First-principles data

Compound; Space group; Case; Functional; Remark; Result
delta-SnAu; P6₃/mmc, No. 194; Sc-on-Au substitution (ScAu), 1 out of 16; DFT (r2SCAN); -; electronic density of states near the Fermi level (within about 0.4 eV) 0.365 states/eV per atom
CoAgRb₂Cl₆; Fm3̄m, No. 225; S-on-Cl substitution (SCl), 1 out of 24; r2SCAN+rVV10; doubtful: the run may have ended in a false, metastable or unconverged electronic or spin state; "total spin magnetic moment of the cell 9.002 Bohr magnetons; largest atomic spin magnetic moment 2.260 Bohr magnetons"
Zn₂Cd₃Se₄Te; R3m, No. 160; neutral Zn vacancy (VZn) (next to 3 Se and 1 Te), supercell size: 40 atoms, reference: pure elements; DFT (PBEsol); doubtful; energy of formation 2.14 eV
H2MnOCl2; Pnma; (100) surface, 8.9 Å film; DFT (r2SCAN); -; valence band maximum below the vacuum level 5.95 eV
AlSiCN; P3m1, No. 156; (112̄0) surface, slab thickness = 7.7 Å; WC; -; electron affinity χ 3.28 eV
Sn₆PdBa₂; P3̄m1, No. 164; -; PET-OMAD-S (machine-learned potential); -; "Hill shear modulus 22.81 GPa; E_Hill 57.80 GPa; C11 62.33 GPa; C12 23.45 GPa; C13 28.90 GPa; C33 93.88 GPa"
Mn2IrAl; F-43m; neutral Mn vacancy (next to 4 Ir and 4 Mn), 32-atom cell; PBEsol+DMFT; -; "largest long-lived d-shell local moment in the paramagnetic state 3.644 Bohr magnetons; maximum instantaneous local moment of a d shell 3.798 Bohr magnetons"
CuCo₄; I4/m, No. 87; -; PBEsol+DMFT; -; theoretical VBM–CBM gap 0.00 eV
Al₃TiSc₁₂; P4/mmm, No. 123; neutral Al vacancy (VAl) (site 1 of 2), 32-atom host supercell; DFT (r2SCAN); -; electronic density of states near the Fermi level (within about 0.4 eV) 1.429 states/eV per atom
Ga7P3As2Sb2; P1; neutral Sb vacancy (site 1 of 2), 28-atom cell, from the pure elements; SevenNet-l3i5 (machine-learned potential); -; energy of formation 1.93 eV
Ag8Sn3; C2/m; Ga substituting for Sn (next to 11 Ag and 1 Sn), 1 in 9; DFT (PBEsol); -; electronic density of states near the Fermi level (within about 0.4 eV) 0.295 states/eV per atom
AlCo₃WTi₂Ge₂; Pm, No. 6; -; DFT (r2SCAN); doubtful: the cell and its end members may not have kept one structure; energy of mixing ΔE_mix (reference states: Ti₂WCo₃Ge₃ and Ti₂WCo₃Al₃, both in space group Amm2) 17.85 meV/atom
MgCaS₂; -; (001) slab, thickness ≈ 8 Å, indices referred to the ordered cell, Cd substituted for the outermost Mg; DFT (PBEsol); -; "mean distance to the closest neighbouring atom 2.547 angstrom; height difference Δz between the highest and lowest atoms 5.792 angstrom; nearest-neighbor distance between a substituted site and the rest of the film 2.465 angstrom"
Ni₂CoFe₄Mn; P2/m, No. 10; neutral Co antisite on the Fe site (CoFe) (next to 4 Fe, 4 Mn and 4 Ni), 32-atom host supercell; HSEsol; -; "electronic density of states near the Fermi level (within about 0.4 eV) 0.400 states/eV per atom; spin polarisation near the Fermi level -47.30 %; total spin magnetic moment of the cell 73.34 Bohr magnetons; largest atomic spin magnetic moment 3.580 Bohr magnetons"
Bi₂GaLa; P6/mmm, No. 191; Sb-on-Bi substitution (SbBi) (next to 4 Bi and 4 La), 1 out of 24; DFT (r2SCAN); -; electronic density of states near the Fermi level (within about 0.4 eV) 0.283 states/eV per atom
In₂AlSe₃; P1, No. 1; two-dimensional structure, 2-layer-thick film; rev-vdW-DF2; -; valence band maximum below the vacuum level 5.85 eV
Pt₂Ti₂Mg; P4/mbm, No. 127; (100) surface, slab thickness = 3.8 Å; HSE12s; -; E_vac − EF 3.98 eV
AuPtCa₄; P4/mmm, No. 123; -; DFT-LDA; -; theoretical VBM–CBM gap 0.00 eV
Bi₂CsK₂Rb₃; P3m1; neutral potassium-on-rubidium antisite defect (next to 4 Bi, 1 Cs, 3 K and 3 Rb), 32-atom cell; hybrid DFT (HSE06); -; "theoretical largest energy gap near the Fermi level 0.403 eV; theoretical highest occupied to lowest unoccupied eigenvalue gap 0.403 eV"
Fe5Si; P-3m1; (10-10) surface, 6.8 Å film; DFT (PBEsol); -; total magnetic moment per atom 1.83 Bohr magnetons per atom
Al₂InSc₃N₆; C2/m, No. 12; neutral N vacancy (VN) (next to 3 Al and 3 Sc), supercell size: 36 atoms, reference: pure elements; r2SCAN+D3(BJ); -; energy of formation 4.67 eV
Pb₃S₂Se; P2₁/m, No. 11; (010) surface, slab thickness = 4.2 Å; TASK; -; valence band maximum below the vacuum level 4.88 eV
Ag₄Pd₃; Immm, No. 71; (010) surface, slab thickness = 4.0 Å; DFT (r2SCAN); -; surface energy σ 1.36 J/m²
GaNb₂N; P6₃/mmc, No. 194; neutral Nb antisite on the Ga site (NbGa), supercell size: 32 atoms, reference: pure elements; hybrid DFT (HSE06); doubtful: it includes the strain energy of another functional's geometry; energy of formation 0.99 eV